DFT results

compound, symmetry, case, method, remark, result
Hf2TiNbN4 (100) surface, I-4m2, thickness t = 11.0 Å, GGA-PBEsol, -, calculated Eg 0.00 eV
MnNi3Se6, R-3, -, GGA-PBEsol, -, density of states within about 0.4 eV of the Fermi energy 0.656 states/eV per atom; spin polarization P close to the Fermi level -7.87 %; maximum atom-resolved spin moment 2.241 Bohr magnetons; enthalpy of mixing ΔH_mix from the R-3 end members Ni2Se3 and Mn2Se3 2.938 meV atom⁻¹
BaTiO3 (barium titanate), Amm2, "silver substitutional on titanium (Ag_Ti), 1/8 substitution", GGA-PBEsol, -, substitution energy E_sub 10.69 eV
W2B (ditungsten boride), I4/mcm, "neutral tungsten vacancy (V_W), 24 atoms per supercell", GGA-PBEsol, -, density of states within about 0.4 eV of the Fermi energy 0.494 states/eV per atom
Nb2W2S7Te, P3m1, "Sb substituting for W (site 2 of 2), 1 in 6", r²SCAN+D3(BJ), -, density of states within about 0.4 eV of the Fermi energy 0.479 states/eV per atom
NaGeP, R3m, "neutral native sodium interstitial (Na_i), 48 atoms per supercell", DFT-LDA, -, calculated largest eigenvalue gap in the neighborhood of the Fermi level 0.480 eV; calculated E_gap (HOMO-LUMO) 0.000 eV
YSc4AlN6, C2/m, -, r²SCAN, -, E_form -1.89 eV/atom
Y4NbN5 (110) surface, I4, thickness t = 10.6 Å, HSE12s+SOC, -, density of states within about 0.2 eV of the Fermi energy 0.315 states/eV per atom
A15 V3Ir, Pm-3n, "Zr substituting for V, 1 in 24", N12, doubtful: it includes the strain energy of another functional's geometry, substitution energy E_sub 0.69 eV
Pd3Sn, I4/mmm, "(100) surface, 8.1 Å film", HSE, doubtful: it includes the strain energy of another functional's geometry, surface energy 1.33 J/m2
ecandrewsite (zinc metatitanate), -, "silver substitutional on zinc (Ag_Zn), 1/8 substitution", EV93, -, cell spin magnetic moment 0.996 Bohr magnetons; maximum atom-resolved spin moment 0.409 Bohr magnetons
ScCu2O4, C2/c, "magnesium substitutional on scandium (Mg_Sc), 1/4 substitution", GAM, -, spin polarization P close to the Fermi level 13.63 %; cell spin magnetic moment 1.583 Bohr magnetons; maximum atom-resolved spin moment 0.291 Bohr magnetons